Simulation summary

CdO (R3m), +2% uniaxial strain along [0001], other dimensions held by GGA-PBEsol => strain energy E_s 2.502 meV atom⁻¹, stress along the uniaxial loading direction (positive for tension) 2.495 GPa
SiC (silicon carbide) (P3m1), -1.5% (11-20) biaxial strain by GGA-PBEsol => strain energy E_s 8.195 meV atom⁻¹, average in-plane stress (σ_xx + σ_yy)/2 (tensile > 0) -8.622 GPa
SnHgK2Se4 (I-42m), +1.5% (001) biaxial strain by PBEsol+D3(BJ) => strain energy E_s 1.867 meV atom⁻¹, average in-plane stress (σ_xx + σ_yy)/2 (tensile > 0) 0.850 GPa
wurtzite gallium nitride, +1% (10-10) biaxial strain by Tersoff (force field) => strain energy E_s 2.630 meV atom⁻¹, average in-plane stress (σ_xx + σ_yy)/2 (tensile > 0) 3.664 GPa
AlGa2InP4 (P-4m2), under biaxial strain of +1% in the (001) plane, other dimensions fixed by GGA-PBEsol => strain energy E_s 2.081 meV atom⁻¹, average in-plane stress (σ_xx + σ_yy)/2 (tensile > 0) 1.728 GPa
La4Ba2SO7 (R3m), +3% (0001) biaxial strain by GGA-PBEsol => strain energy E_s 16.89 meV atom⁻¹, average in-plane stress (σ_xx + σ_yy)/2 (tensile > 0) 4.169 GPa
rock-salt MgSe (Fm-3m), +3.6% uniaxial strain along [001] by GGA-PBEsol => strain energy E_s 7.930 meV atom⁻¹, stress along the uniaxial loading direction (positive for tension) 3.337 GPa
Si3Ge2Sn (I-4m2), -1.2% uniaxial strain along [001] by GGA-PBEsol => strain energy E_s 0.968 meV atom⁻¹, stress along the uniaxial loading direction (positive for tension) -1.064 GPa
ZrHfSi2O8 (I-4), under biaxial strain of +2.4% in the (001) plane, other dimensions fixed by GGA-PBEsol => strain energy E_s 21.12 meV atom⁻¹, average in-plane stress (σ_xx + σ_yy)/2 (tensile > 0) 13.76 GPa
GeSi3 (Cc), ε = +3% along [100], all other strain components zero by PET-OMat-S (machine-learned potential) => strain energy E_s 7.755 meV atom⁻¹, stress along the uniaxial loading direction (positive for tension) 4.066 GPa
InB3Sb2As2 (Amm2), -4.5% (001) biaxial strain by MACE-MPA-0 (machine-learned potential) => strain energy E_s 22.74 meV atom⁻¹, average in-plane stress (σ_xx + σ_yy)/2 (tensile > 0) -4.316 GPa
RuAl2 (Fddd), +1.5% uniaxial strain along [010], other dimensions held by r²SCAN => strain energy E_s 3.195 meV atom⁻¹, stress along the uniaxial loading direction (positive for tension) 4.853 GPa
sphalerite (zinc sulfide), ε = -3% along [001], all other strain components zero by SCAN+rVV10 => strain energy E_s 6.831 meV atom⁻¹, stress along the uniaxial loading direction (positive for tension) -3.509 GPa
Zn3Cd3S2Te4 (P3m1), +2.25% [1-100]/[0001] shear strain by Stillinger-Weber (force field) => strain energy E_s 1.032 meV atom⁻¹, shear stress 0.532 GPa
NaZnAsO4 (I-4), +2% uniaxial strain along [100] by GGA-PBEsol => strain energy E_s 0.633 meV atom⁻¹, stress along the uniaxial loading direction (positive for tension) 0.715 GPa
geversite (platinum diantimonide), -1.5% (001) biaxial strain by SevenNet-0 (machine-learned potential) => strain energy E_s 3.702 meV atom⁻¹, average in-plane stress (σ_xx + σ_yy)/2 (tensile > 0) -1.679 GPa